Simulation summary

compound; symmetry; theory; mean density of states in a window of roughly ±0.2 eV centred on EF [states/eV per atom]
Au4InSn; C2, no. 5; DFT-LDA; 0.308